Calculated properties

- NbWAlC in P-6m2, hexagonal, B at the C position, on 1 of 8 sublattice sites: PBE density of states within about 0.4 eV of the Fermi level 0.433 states/eV per atom
- HfB2 in P-3m1, La substituting for Hf, 1 in 18: r²SCAN density of states within about 0.4 eV of the Fermi level 0.070 states/eV per atom
- Li$_2$AuGa in F-43m, cubic, Al at the Ga position, on 1 of 8 sublattice sites: r²SCAN density of states within about 0.4 eV of the Fermi level 0.291 states/eV per atom
- RuB2 in Pmmn, neutral B vacancy, 24-atom cell: PBEsol density of states within about 0.4 eV of the Fermi level 0.208 states/eV per atom
- W$_3$Mo$_3$B$_2$P$_2$ in Amm2, orthorhombic: PBE density of states within about 0.4 eV of the Fermi level 0.560 states/eV per atom
- Co$_4$HfZrSi$_4$ in P4/mmm, tetragonal, Ge at the Si position (site 2 of 2), 25% Ge substitution: SCAN density of states within about 0.4 eV of the Fermi level 0.488 states/eV per atom
- TaSiC$_2$ in P3m1, trigonal, As at the C position (next to 1 Si and 3 Ta), 25% As substitution: PBEsol (remark: doubtful) density of states within about 0.4 eV of the Fermi level 0.325 states/eV per atom
- Pt$_3$SSe$_3$Te$_2$ in P3m1, trigonal, Bi at the Se position (site 3 of 3), on 1 of 12 sublattice sites: optB88-vdW density of states within about 0.4 eV of the Fermi level 0.316 states/eV per atom
- ReMoO6 in P4mm: PBEsol density of states within about 0.4 eV of the Fermi level 0.174 states/eV per atom
- In2GaAsP2 in P4mm: PBEsol density of states within about 0.4 eV of the Fermi level 0.380 states/eV per atom
- NbMoB4 in P6/mmm, Ta substituting for Nb, 1 in 4: r²SCAN density of states within about 0.4 eV of the Fermi level 0.357 states/eV per atom
- B1 indium(III) phosphide, Pb at the In position, on 1 of 16 sublattice sites: LDA (remark: doubtful) density of states within about 0.4 eV of the Fermi level 0.470 states/eV per atom
- NbSi$_2$C$_3$ in P3m1, trigonal: rSCAN density of states within about 0.4 eV of the Fermi level 0.339 states/eV per atom
- ZrMoS4 in R3m, Hf substituting for Zr, 1 in 4: rev-vdW-DF2 (remark: doubtful) density of states within about 0.4 eV of the Fermi level 0.178 states/eV per atom
- PtPd$_2$NiSi$_2$ in P-4m2, tetragonal, Au at the Pt position, on 1 of 4 sublattice sites: PBEsol density of states within about 0.4 eV of the Fermi level 0.452 states/eV per atom
- Fe$_3$Co$_4$Ni in Amm2, orthorhombic: PBEsol density of states within about 0.4 eV of the Fermi level 1.202 states/eV per atom, spin polarisation near the Fermi level -34.86 %, largest spin moment on one atom 2.442 μB, energy of mixing from Fe3Co5 and Fe3Ni5 in the Amm2 structure -5.350 meV/atom
- TiCoGe in P-62m, hexagonal: PBEsol density of states within about 0.4 eV of the Fermi level 0.817 states/eV per atom, spin polarisation near the Fermi level 3.59 %, largest spin moment on one atom 0.244 μB
- LaYCo2O6 in R32: PBEsol density of states within about 0.4 eV of the Fermi level 0.569 states/eV per atom
- TaWO$_4$ in Cmmm, orthorhombic, Br at the O position (next to 2 Ta and 1 W), 12.5% Br substitution: PBE density of states within about 0.4 eV of the Fermi level 0.387 states/eV per atom
- B31 rhodium germanide: PBEsol density of states within about 0.4 eV of the Fermi level 0.424 states/eV per atom
- AlB2-type manganese diboride in P6/mmm, hexagonal: LAK density of states within about 0.4 eV of the Fermi level 0.131 states/eV per atom, largest spin moment on one atom 3.204 μB [measured: ordered moment 2.6 μB (for Mn, 77 K)]
- PbSiGe$_2$ in I-42d, tetragonal: LAK density of states within about 0.4 eV of the Fermi level 0.053 states/eV per atom
- gray antimony (Sb): PBE density of states within about 0.4 eV of the Fermi level 0.185 states/eV per atom
- CaZn$_2$Sb$_2$ in P-3m1, trigonal, Ga at the Zn position, on 1 of 12 sublattice sites: PBE density of states within about 0.4 eV of the Fermi level 0.135 states/eV per atom
- CaMn2Se4 in Fd-3m: PBEsol (remark: not the ground state) density of states within about 0.4 eV of the Fermi level 0.532 states/eV per atom, spin polarisation near the Fermi level 73.80 %, largest spin moment on one atom 3.768 μB
- B20 PtAl in P213, Ga substituting for Al, 6.25% Ga: optB86b-vdW (remark: doubtful) density of states within about 0.4 eV of the Fermi level 0.181 states/eV per atom
- La$_2$InGa$_{11}$ in Cm, monoclinic: revPBE (remark: doubtful) density of states within about 0.4 eV of the Fermi level 0.181 states/eV per atom
- ZrGa$_3$ in C2/m, monoclinic: PBE density of states within about 0.4 eV of the Fermi level 0.248 states/eV per atom
- titanium monocarbide (TiC) in R-3m, rhombohedral, neutral Ti monovacancy, +3% biaxial strain in the (111) plane, 32-atom supercell: PBEsol density of states within about 0.4 eV of the Fermi level 0.244 states/eV per atom
- AlNbN2 in R-3m: revTPSS density of states within about 0.4 eV of the Fermi level 0.227 states/eV per atom
- LaIrSi$_3$ in I4mm, tetragonal, Al at the Si position (5-fold site), 16.7% Al substitution: vdW-DF-cx density of states within about 0.4 eV of the Fermi level 0.323 states/eV per atom
- Si2CGe in Pmm2: GFN1-xTB (tight binding) density of states within about 0.4 eV of the Fermi level 0.053 states/eV per atom